First-principles data

Formula & System & Theory & Remark & Defect-induced O 1s XPS binding energy shift in the initial-state approximation for the one atom of the lower-valued of 2 types located 3.0 Å from the center of the defect [eV] & Defect-induced initial-state O 1s binding-energy shift for one atom 3.0 Å from the defect center (higher-valued of 2 site types at that distance) [eV] & Defect-induced O 1s core-level binding energy shift (initial-state approximation, mean of 2 atoms at 3.3 Å from the defect centre) [eV] & Initial-state contribution to the defect-induced N 1s binding-energy shift of an atom 3.3 Å from the defect's center [eV] & Initial-state contribution to the defect-induced Si 2p binding-energy shift of an atom 3.3 Å from the defect's center [eV] & Initial-state contribution to the defect-induced Si 2p binding-energy shift of an atom 3.6 Å from the defect's center [eV] \\
\hline
SiO2 on the Si3N4 substrate & Si dangling bond (backed by two N and one O) with As in place of the Si (charge 0; 0.4 Å into the amorphous Si3N4 from the interface; nearest its centre are As at 0.0 Å, O at 1.8 Å and N at 1.8 Å) in a stack & PBEsol on HSE06 geometries & atoms' shifts narrowly missed their lab check; one small model of the interface & -0.01 & 0.14 & 0.05 & -0.06 & 0.04 & 0.08 \\